We ran r²SCAN on B on Al's site next to Li on Al's site in wurtzite AlN in P63mc and found that its lowest energy found relative to the nearest pair (charge -2, 4.37 Å apart) is 0.16 eV.
When the complex formed by the O vacancy and substitutional Mg on the Hf site (VO–MgHf) in monoclinic HfO2 is calculated with r²SCAN, the lowest energy found relative to the nearest pair (charge 0, 4.87 Å apart) is 0.96 eV and the lowest energy found relative to the nearest pair (charge 0, 4.98 Å apart) is 1.03 eV.
When the complex formed by substitutional F on the N site and substitutional C on the N site (FN–CN) in GaN is calculated with r²SCAN, the lowest energy found relative to the nearest pair (charge +1, 4.5 Å apart) is 0.33 eV.
When the complex formed by substitutional Y on the Zr site and substitutional Nb on the Zr site (YZr–NbZr) in m-ZrO2 is calculated with r²SCAN, the lowest energy found relative to the nearest pair (charge 0, 4.56 Å apart) is 0.15 eV.
We ran r²SCAN on B on C's site next to Ga on Si's site in 4H-SiC in P63mc and found that its lowest energy found relative to the nearest pair (charge -2, 3.61 Å apart) is -0.47 eV.